formula	symmetry	system	functional	remark	surface energy σ [J/m²]
Sc2Zr3CoNi4Sn5	C2, monoclinic	(40-3) facet	r2SCAN meta-GGA	-	1.6
Ni5AlGe	P4/mmm	(001) surface	r2SCAN meta-GGA	-	2.0
Ca2MgMoO6	R3, rhombohedral	(0001) facet	r2SCAN meta-GGA	may be polar	1.3
Ca3Zr4O4	P-3m1, trigonal	(01-11) facet	r2SCAN meta-GGA	-	1.4
pyrochlore Pb2Gd2O7	-	(211) facet	r2SCAN meta-GGA	-	1.3
HfSiO4	I41/amd	(310) surface	r²SCAN+rVV10	-	1.6
In3Te2Se2	C2/m, monoclinic	(201) facet	r²SCAN+rVV10	-	0.4
Cu2SeS	R3m	(0001) surface	r2SCAN meta-GGA	perhaps lowered by a distortion	0.1
HfZr2Ni2	Pnnm	(010) surface, no spin	r2SCAN meta-GGA	-	1.9
Eu2HoTaO6	P21/c	(010) surface	r2SCAN meta-GGA	-	1.3
pyrochlore yttrium dititanate	Fd-3m, cubic	(111) facet	r2SCAN meta-GGA	may be polar	1.4
chrysoberyl-type beryllium chromite	-	(100) facet	r2SCAN meta-GGA	-	2.1